How well do first-principles methods describe Pb4Sb6S13 (C2/m)?

Density
- calculated, r2SCAN+rVV10: 5.77 g/cm³
- lab: 5.743 g/cm³ (robinsonite, monoclinic, X-ray density)
- lab: 5.7 g/cm³ (robinsonite, monoclinic, X-ray density)